{"compound": "Ba3MgNbO9Ta", "space_group": "P3m1, No. 156", "method": "r2SCAN", "bulk modulus K [GPa]": 144}
{"compound": "NaO4PdSn", "space_group": "Imma, No. 74", "method": "r2SCAN", "energy above the ground-state hull [meV/atom]": 83, "cohesive energy [eV/atom]": 4.18, "density ρ [g cm⁻³]": 5.63, "energy of formation including the spin-orbit interaction [eV/atom]": -1.349}